Compound & Symmetry & Case & Functional & Remark & Defect formation energy [eV] \\
\hline
tetragonal antiperovskite Li$_2$HOCl & - & neutral V$_{\mathrm{Cl}}$, 40-atom cell, from the pure elements & HSE06+D3(BJ) & doubtful: it includes the strain energy of another functional's geometry & 5.15 \\
SnSiGe$_2$ & No. 115 & neutral V$_{\mathrm{Sn}}$, 32-atom cell, from the pure elements & vdW-DF-C09 & doubtful: it includes the strain energy of another functional's geometry & 1.35 \\